Task: estimate the DFT-r2SCAN result for an O atom (bonded to 2 In and 2 Zn; 3.46 Å from the defect) at interstitial H (charge +1; as a hydroxyl; nearest metals Zn at 2.4 Å, Zn at 2.4 Å, In at 2.7 Å, In at 2.8 Å and In at 2.8 Å) in non-crystalline In–Ga–Zn oxide with [In]:[Ga]:[Zn] = 2:1:3 (remark: not checked against measurements; a learned potential made the glass; without the cell's charged background, about 0.2 eV higher per unit of positive charge; with the core hole its sign may differ).
Answer: initial-state O 1s binding-energy shift (relative to its element's mean in the defect-free film) 0.07 eV and initial-state O 1s binding-energy shift (relative to the same atom without the defect) 0.12 eV